First-principles data

## Hf$_{6}$N$_{2}$O (P-31m, no. 162), neutral Hf vacancy, 27-atom cell
r2SCAN+SOC results
density of states within about 0.4 eV of the Fermi energy: 0.574 states/eV per atom

## Hf$_{2}$O (Pnnm, no. 58), (010) face, 8.5 Å film
LDA (VWN) results
density of states within about 0.2 eV of the Fermi energy: 0.974 states/eV per atom

## In$_{4}$AlN$_{2}$As$_{3}$ (R3m, no. 160), (11-20) face, 7.8 Å film
DFT (PBEsol) results
theoretical minimum vertical band gap: 0.510 eV

## Sb4SiS8 (F-43m)
MN15-L results
onset energy of strong light absorption (abs. coeff. 10/μm): 2.382 eV
reflectance at 589 nm: 33.01 %
real refractive index (589 nm): 3.691
k (589 nm): 0.181
real refractive index (193 nm): 1.732
k (193 nm): 1.994

## ScPdP (P31m), Au substituting for Pd, 1 in 9
hybrid DFT (HSE06) results
remark: doubtful: the average over energy may be far from the value at the Fermi level itself, and can even change the other way
density of states within about 0.4 eV of the Fermi energy: 0.144 states/eV per atom

## TiPt2, (010) film, about 8 Å thick, with Ag for the outermost Pt
PBEsol+DMFT results
largest local d moment surviving at long times in the paramagnet: 0.449 μB
maximum short-time (τ = 0) d-shell moment: 1.675 μB
quasi-particle mass in units of the bare band mass: 1.257

## Sn$_{2}$Si$_{9}$C (P3m1, no. 156), neutral Si interstitial, 36-atom cell
hybrid DFT (HSE06) results
density of states within about 0.4 eV of the Fermi energy: 0.077 states/eV per atom

## SrCa$_{3}$Zn$_{2}$ (P4mm, no. 99)
PET-MAD-S 1.6 (machine-learned potential) results
bulk modulus: 23 GPa